DFT results

We ran HSEsol on ordered Hf₀.₅Zr₁.₅PbAs (space group P3m1) (on the lattice of HfZr3Sb2As2) and found that its theoretical band gap is 0.00 eV.

When ZrS (space group P4/nmm) (+2% uniaxial strain along [100]) is calculated with HSE12s, the theoretical band gap is 0.00 eV. Experimentally, unstrained ZrS (NaCl type, Fm-3m) has a band gap of 0 eV (a metal, no gap).